DFT-r2SCAN gives Rh6Sn5B2 [P-62m, No. 189] an enthalpy of formation of -0.47 eV atom⁻¹.
r2SCAN, of the electrons alone, at long wavelengths gives α-GaPO4 [P3121] a refractive index of 1.613 and a Δn of 0.018. Experimentally, GaPO4 (P3121) has a refractive index of 1.603 (quartz type, at 589 nm).
DFT-r2SCAN gives FeF2 [Pbca] a mass per unit volume of 4.66 g/cm^3, a formation energy ΔEcp relative to the most competing phases of 33 meV atom⁻¹ and a cohesive energy per atom of 4.48 eV atom⁻¹. When FeF2 (P42/mnm) is measured, the cohesive energy is 4.29 eV per atom (heats of formation). When FeF2 (rutile, P42/mnm) is measured, the density is 4.28 g/cm³.
DFT-r2SCAN predicts that NbRhP [Pnma, No. 62] has a net magnetic moment μ of 0.00 Bohr magnetons per atom.
DFT-r2SCAN gives GaSeCl [Pnnm] an ε_elec from r2SCAN of 4.67.
DFT-PBEsol gives ErCuP2 [Pnma, No. 62] a mean linear thermal expansion coefficient at 300 K (full QHA, PBEsol) of 11.7 ×10⁻⁶ K⁻¹ and a proportion of the expansion from γ > 0 modes offset by γ < 0 modes at 300 K in PBEsol of 0.0 %.
r2SCAN, from the optical spectrum gives Y3NiC4 [Immm, No. 71] a free-carrier plasma frequency ωp of 2.97 eV.
DFT-r2SCAN predicts that CuTl2 [I4/mcm, No. 140] has a cell volume per atom of 22.1 Å³ per atom.
DFT-PBEsol predicts that KAuPo [Pmma, No. 51] has a net magnetic moment μ of 0.00 Bohr magnetons per atom.
DFT-r2SCAN predicts that Li5Ca4MgAs5 [R3m, No. 160] has an ε_inf of 7.82.
DFT-r2SCAN predicts that TiAu2Zn [P4/mmm] has a cell volume per atom of 16.3 Å³ per atom.
r2SCAN+rVV10 gives TlTh2Te6 [Immm, No. 71] a cell volume per atom of 34.9 Å³ per atom.
r2SCAN+rVV10 gives Cs2HgCl4 [P21/c] a net magnetic moment μ of 0.00 Bohr magnetons per atom.
r2SCAN+D4 gives BiBrCl2 [Immm] a net magnetic moment μ of 0.00 Bohr magnetons per atom.
r2SCAN+rVV10 predicts that Na2CuSb [Cmcm, No. 63] has a cell volume per atom of 23.9 Å³ per atom.
DFT-r2SCAN predicts that SrGe2B2O8 [Pnma] has an electron DOS mass of 0.53 m_0, a minimum directional electron effective mass of 0.51 m_0, a m*e along the heaviest axis of 0.57 m_0, a splitting between the lowest and next conduction bands at the conduction band minimum of 1.37 eV, a hole density-of-states effective mass of 15.78 m_0 and a smallest principal effective mass of holes of 10.65 m_0.